DFT results

Q: What does revTPSS give for triclinic Ga3Al3AsP5 [P1]?
A: The calculated widest DOS gap near the Fermi level EF is 1.602 eV and the calculated energy gap between occupied and unoccupied states is 1.602 eV.

Measurements on Bi (rhombohedral, R-3m) find a work function of 4.2 eV.
Task: estimate the PBEsol+D3(BJ) result for a (11-20)-oriented surface of rhombohedral elemental bismuth [R-3m] (thickness t = 4.6 Å).
Answer: work function Φ 4.10 eV

Task: estimate the MACE-MPA-0 (machine-learned potential) result for neutral Li_i in α-quartz silicon dioxide [P3_121] (O-rich limit, 27-atom supercell).
Answer: ΔEf -0.75 eV

Q: What does r2SCAN+D3(BJ) give for neutral O_i in tetragonal bismuthyl bromide (24-atom supercell, referenced to the pure elements)?
A: The ΔEf is 0.82 eV.

Q: What does r2SCAN give for Si_Bi (4-fold site) in orthorhombic CaBi2O4 [Imma] (1 of 8 replaced) (remark: doubtful)?
A: The total spin magnetic moment of the cell is 0.086 μ_B and the largest on-site spin moment is 0.010 μ_B.

Task: estimate the PET-OMat-S (machine-learned potential) result for trigonal HfZr2CN2 [P-3m1].
Answer: lowest optical-branch frequency at the BZ center (negative for an imaginary mode) 101.2 cm^-1

Q: What does LDA give for a (0 1 0)-oriented surface of orthorhombic Mg2Cu [Fddd] (thickness t = 4.5 Å) (remark: doubtful: it includes the strain energy of another functional's geometry)?
A: The E_surf is 1.06 J m⁻².

Task: estimate the LDA result for rhombohedral PbSc2SnO6 [R3] (remark: doubtful: it includes the strain energy of another functional's geometry).
Answer: E_f -2.78 eV/atom

Task: estimate the PBEsol result for I_Te in rhombohedral ordered CdS0.6Se0.2Te0.2 [R3m] (1 of 4 replaced).
Answer: substitutional energy 0.15 eV

Experiment gives undoped Si3N4 (amorphous) a band gap of 5.0 eV (298 K).
Q: What does PBE give for neutral O_i in willemite-II trisilicon tetranitride (56-atom simulation cell)?
A: The calculated widest DOS gap near the Fermi level EF is 3.740 eV and the calculated energy gap between occupied and unoccupied states is 3.740 eV.

Q: What does PBEsol give for neutral Al_Ni in orthorhombic CoNiAl2 [Pmma] (32-atom simulation cell) (remark: doubtful: the result may have an error that comes from the set-up or the analysis)?
A: The average outward displacement of the defect's nearest neighbors is 0.029 angstrom.

Task: estimate the LDA result for a (11-20)-oriented surface of trigonal TiWN [P3m1] (thickness t = 4.5 Å).
Answer: DOS within ~0.2 eV of EF 0.663 states/eV per atom